Calculations on the reaction O-H* + (O)2MoCl3* → (O)3MoCl2* + HCl (later ligand exchange; following O-H* + MoCl5 → O-MoCl4* + HCl and then O-H* + O-MoCl4* → (O)2MoCl3* + HCl; the grafted Mo is bonded to two O and one OH of the surface) on OH-terminated α-Al2O3(0001) with a bridging-OH coverage of 15.3 per nm² (A = 1.37 nm² per surface cell) with r2SCAN+rVV10 (remark: not checked against measurements; the initial surface has a lower form) yield a reaction energy with products at infinite separation of 0.84 eV and a ΔE(ads. products), pre-desorption reaction energy of 0.36 eV.

With optB88-vdW//rev-vdW-DF2, we obtain for the elementary step MoBr4(ads) + Si(ads) → MoBr3(ads) + SiBr(ads) on tetragonal MoSi2(112) with Si termination (remark: this method puts whole depositions too far uphill; the surface itself rearranges) an energy change of the surface reaction, each species adsorbed on its own of -1.30 eV.

Calculations on the elementary step CH3N(CH2)CHCH(CH3)O* + * → CH3CH(O)CHN(CH2)CH2* + H* on NiSi2(111) with Si termination with RPBE//rev-vdW-DF2 (remark: not checked against measurements) yield an energy change of the surface reaction, each species adsorbed on its own of 0.04 eV.

Calculations on SiHOC(CH3)(CHC(CH3)(O))* → SiOC(CH3)(CHC(CH3)(O))* + H* on Co(0001) with optB88-vdW//rev-vdW-DF2 (remark: not checked against measurements) yield an energy change of the surface reaction, each species adsorbed on its own of -0.03 eV.

With RPBE//rev-vdW-DF2, we obtain for the MoF6* + B* → MoF5* + BF* step on the (111) surface of Mo (remark: this method puts whole depositions too far uphill) an energy change of the surface reaction, each species adsorbed on its own of -1.47 eV.

Calculations on the reaction Ru(dmbd)(CO)3 → C9H9O3Ru* + H* (by C-H scission; Ru(dmbd)(CO)3 = tricarbonyl(2,3-dimethylbutadiene)ruthenium) on clean TiSi2(001) with the C54 structure (A = 1.57 nm² per cell) with r2SCAN+rVV10 (remark: not checked against measurements; other bonds change too; the slab has a lower form) yield a reaction energy before product desorption, relative to the separated reactants of -2.41 eV.

With r2SCAN+rVV10//rev-vdW-DF2, we obtain for Al(CH3)3Cl* + WOCl3* → Al(CH3)2Cl* + WO(CH3)Cl3* on W(110) (remark: this method puts whole depositions too far uphill; a bond is so stretched that an adsorbate may be little more than its pieces) an energy change of the surface reaction, each species adsorbed on its own of 0.87 eV.

Calculations on the elementary step CH3OH* + * → CH3O* + H* on Rh(211) with rev-vdW-DF2 (remark: not checked against measurements) yield an energy change of the surface reaction, each species adsorbed on its own of -0.51 eV.

With r2SCAN+rVV10//rev-vdW-DF2, we obtain for the reaction Mo(HF)(NH)* → Mo(NH)* + HF* on Mo/N-terminated β-Mo2N(001) (remark: this method puts whole depositions too far uphill; the program warned about an electronic state) an energy change of the surface reaction, each species adsorbed on its own of 0.28 eV.

With r2SCAN+rVV10//rev-vdW-DF2, we obtain for the elementary step SiBr2I2* + * → SiBrI2* + Br* on Mo3Si(110) with Si termination (remark: not checked against measurements) an energy change of the surface reaction, each species adsorbed on its own of -0.44 eV.

Calculations on Al(N(CH3)2)Cl2* decomposition to Al(N(CH3)2)Cl* + Cl* over the Al/Ni-terminated (110) surface of NiAl with optB88-vdW//rev-vdW-DF2 (remark: this method puts whole depositions too far uphill) yield an energy change of the surface reaction, each species adsorbed on its own of 0.40 eV.

With r2SCAN+rVV10, we obtain for the reaction MoCp2H2 → MoH2(C5H5)* + C5H5* (MoCp2H2 = bis(cyclopentadienyl)dihydridomolybdenum) at a full inhibitor layer of bis(dimethylamino)dimethylsilane (bound by SiMe2(NMe2)2 → SiC4H12N* + C2H6N*; 1.1 per nm²), less one molecule per cell, on clean TiN (100) facet (A = 1.78 nm² per cell) (remark: not checked against measurements) a reaction energy before product desorption, relative to the separated reactants of -2.32 eV.

With r2SCAN+rVV10//rev-vdW-DF2, we obtain for SiH2F_ad → SiHF_ad + H_ad on IrSi (011) (Si-terminated, axes b < a < c) (remark: not checked against measurements) an energy change of the surface reaction, each species adsorbed on its own of -0.41 eV.

Calculations on Nb(CH3O)2* → Nb(CH3O)* + CH3O* on Si-terminated NbSi2(10-12) with rev-vdW-DF2 (remark: this method puts whole depositions too far uphill) yield an energy change of the surface reaction, each species adsorbed on its own of -0.32 eV.

With rev-vdW-DF2, we obtain for the elementary step O3* + * → O2* + O* on Ir(111) (remark: not checked against measurements) an energy change of the surface reaction, each species adsorbed on its own of -2.21 eV.

With ωB97M-V//r2SCAN+rVV10, we obtain for the etch step *OH + *OH → *O + H2O(g) (H2O forming from OH and a neighbouring OH; once the site has reacted with 2 HBr) on clean monoclinic HfO2(001) surface (surface area of 1.06 nm² per cell) (remark: not checked against measurements; the initial surface may have a lower form; the surface is metastable, as it has a lower form) a ΔE_rxn (to separated products) of 1.93 eV.

Calculations on the reaction cyclo[CH(SiH)CHCHCHCH]* → cyclo[CH(Si)CHCHCHCH]* + H* on Si-terminated CoSi2(111) with optB88-vdW//rev-vdW-DF2 (remark: not checked against measurements) yield an energy change of the surface reaction, each species adsorbed on its own of -0.01 eV.

With r2SCAN+rVV10, we obtain for the reaction [C5H7O2]* + Hf(NMe2)4 → NMe2* + [C5H7O2]Hf(NMe2)3* (Hf(NMe2)4 = tetrakis(dimethylamido)hafnium) at a full inhibitor layer of acetylacetone (enol) (bound by Hacac + OH* → C5H7O2* + H2O; 3.1 per nm²) on amorphous Ta2O5 with 4.7 OH per nm² (1.27 nm² cell) (remark: not checked against measurements; a product has no bond to the surface, and might desorb; one patch of a glass that a learned potential made; other bonds change too; the slab has a lower form) a reaction energy before product desorption, relative to the separated reactants of -0.93 eV.

Calculations on the etch step (*N)2(*NH)Zr(NH2) + HF(g) → (*N)2(*NH)ZrF + NH3(g) (HF replacing NH2; Zr in place of the reacting Si atom; the site also has a dative bond to *NH) on NH2/NH-terminated β-Si3N4(0001) (6.0 NH2/nm², 6.0 NH/nm²) (simulation cell of 1.50 nm²) with HSE06-D3(BJ)//r2SCAN+rVV10 with a ωB97M-V cluster correction (remark: not checked against measurements) yield a ΔE (separated reactants → separated products) of -1.38 eV, a reaction energy before product desorption (relative to isolated reactants) of -1.82 eV and an energy required to desorb the volatile reaction product of 0.44 eV.

With RPBE//rev-vdW-DF2, we obtain for the reaction cyclo[CCHCHCHCH]* → CHCHCHCCH* on Hf/N-terminated HfN(100) (remark: not checked against measurements; the program warned about an electronic state) an energy change of the surface reaction, each species adsorbed on its own of 0.91 eV.

Calculations on NH* → H* + N* on Si/Ti-terminated Ti5Si3(0001) with optB88-vdW//rev-vdW-DF2 (remark: not checked against measurements; the program warned about an electronic state) yield an energy change of the surface reaction, each species adsorbed on its own of -1.23 eV.

With rev-vdW-DF2//r2SCAN+rVV10, we obtain for the reaction Sn (adatom) + Ga (top layer) → Sn (top layer) + Ga (adatom) (an adatom's exchange into the top layer) on clean GaAs(110) surface (A = 1.35 nm² per surface cell) (remark: not checked against measurements) an energy of the products relative to the reactants of -0.14 eV.

With RPBE//rev-vdW-DF2, we obtain for the reaction SiHBr2* → SiBr2* + H* on Si-terminated ZrSi2(021) (axes c < a < b) (remark: not checked against measurements) an energy change of the surface reaction, each species adsorbed on its own of -0.40 eV.

With rev-vdW-DF2, we obtain for the reaction Ta(HN(CH3)2)(N(CH3)2)2N* → Ta(N(CH3)2)2N* + HN(CH3)2* on N-terminated ε-TaN(10-11) (remark: this method puts whole depositions too far uphill) an energy change of the surface reaction, each species adsorbed on its own of -1.22 eV.